Simulation summary

formula, symmetry, method, result
LiVI4, P-1, r2SCAN+U+rVV10, single-layer electron affinity 5.51 eV; net magnetisation M of the isolated layer 2 μB per formula unit; geometric thickness of one layer (without vdW radii) 3.23 Å; interlayer d-spacing of the bulk 6.68 Å; shortest interlayer contact 4.09 Å
Hf(SO₄)₂·4H₂O, Fddd, r2SCAN+rVV10, single-layer electron affinity 2.13 eV; geometric thickness of one layer (without vdW radii) 4.78 Å; interlayer d-spacing of the bulk 6.44 Å; shortest interlayer contact 1.66 Å
YCmCl6, C2, r2SCAN+rVV10, single-layer electron affinity 4.01 eV; net magnetisation M of the isolated layer 7 μB per formula unit; geometric thickness of one layer (without vdW radii) 2.99 Å; interlayer d-spacing of the bulk 5.88 Å; shortest interlayer contact 3.65 Å
HfS2Cl2, C2/m, r2SCAN+rVV10, single-layer electron affinity 4.21 eV; geometric thickness of one layer (without vdW radii) 3.97 Å; interlayer d-spacing of the bulk 6.14 Å; shortest interlayer contact 3.43 Å